Computed values

slab model of the monoclinic Hf0.5Zr0.5O2 (010) surface (P21/c, free-standing, 6 cation layers), clean surfaces, Hf and Zr occupying alternate lattice planes by LDA on r2SCAN+rVV10 geometries (remark: not checked against measurements) => surface energy (mean of both faces) 1.65 J/m², energy relative to the bulk monoclinic (P21/c) phase 455.2 meV per cation, magnitude of the difference between its faces' vacuum levels 0.02 eV
Ga dangling bond (backed by three N) with added F near the interface of Al2O3 on Al0.25Ga0.75N(0001), 0.8 Å inside Al0.25Ga0.75N from interface 1, Al2O3/Al0.25Ga0.75N on the (0001) Ga face by HISS (remark: one site in one model; the site was built around H, so may be tight; a lower structure may be missing; the passivant also bonds to other atoms; not checked against measurements) => binding energy (positive if bound) relative to a free F atom (charge 0 before and after) 5.68 eV, binding energy (positive if bound) relative to a free F atom (Fermi level at the VBM of Al0.25Ga0.75N) 2.20 eV, binding energy (positive if bound) relative to a free F atom (Fermi level at mid-gap of Al0.25Ga0.75N) 4.49 eV, binding energy (positive if bound) relative to a free F atom (Fermi level at the CBM of Al0.25Ga0.75N) 5.07 eV
Ni(iPr-dad)2 adsorbed on Ni/Si-terminated NiSi(111), iPr-dad: 1,4-diisopropyl-1,4-diazabutadiene by r2SCAN+rVV10//rev-vdW-DF2 (remark: the same calculation in rev-vdW-DF2 missed its lab check) => adsorption energy (negative if bound) -2.09 eV, formation energy (against Ni(s), CH4(g), NH3(g) and H2(g)) 15.79 eV
ZnTe (F-43m), interstitial Mg, in the growth that favours it most, with chemical potentials relative to the elements of -0.99 eV for Mg by r2SCAN+rVV10 with HSE06 band edges (remark: a lower state may be missing; not checked against measurements) => formation energy with Fermi level at valence band top (charge +2) -0.18 eV, formation energy with Fermi level at valence band top (charge +1) 1.23 eV, formation energy with Fermi level at valence band top (charge -1) 5.65 eV, formation energy with Fermi level at valence band top (charge -2) 7.77 eV, formation energy with Fermi level in mid gap 2.14 eV
amorphous InGaZnO4 of low density (5.24 g/cm³), Ga atom (bonded to 4 O; 3.59 Å from the defect) at interstitial H (charge -1; as a hydroxyl; nearest metals Zn at 2.4 Å, Zn at 2.4 Å, Ga at 2.6 Å, In at 2.9 Å and In at 3.5 Å) by HSE06 on r2SCAN geometries (remark: such values missed their lab check; a learned potential made the glass; it may ionize in a larger cell; metals trap two of the electrons, and in HSE06 such forms are almost never as stable as charge +1) => quadrupole coupling C_Q of ⁷¹Ga 22.2 MHz
molecular O2 interstitial defect in amorphous InZnO (In/Zn = 1/2), at a site beside a void where it rests at charge 0 as a triplet O2 molecule, with O bonded to In at 2.38 Å, and O bonded to In at 2.57 Å, Fermi level at the conduction band minimum, against O2 gas by DD-PBE0 (remark: a learned potential made the glass; not checked against measurements, and a related check on crystals missed; without dispersion; one site in one model) => formation energy (charge 0) 1.45 eV, formation energy (charge -1) 0.21 eV, formation energy (charge -2) -0.07 eV
shorted MIM capacitor with a wurtzite Al0.67Sc0.33N(0001) dielectric and Al(111) electrodes, 8 cation planes thick, ordered alloy with zigzag chains of the rarer cation, fcc Al strained to fit the film, abrupt single-domain model, with 1/3 N removed and 1/3 O added for each outermost cation at its top interface, at the top electrode by PBEsol with a finer k-mesh on r2SCAN+rVV10 geometries (remark: the same calculation in r2SCAN+rVV10 missed its lab check; an electrode reconstructed; a band edge may be pinned at the Fermi level; includes any change in the interface's bonding) => change in the electron barrier on polarization switching (pointing away from the electrode minus toward it) 0.36 eV
gaseous Ru(chd)(CO), name: carbonyl(1,3-cyclohexadiene)ruthenium by ωB97X-D3(BJ) => shortest Ru-C distance (center to ligand) 1.873 Å, longest Ru-C distance (center to ligand) 2.152 Å, C-Ru-chd angle 124 degrees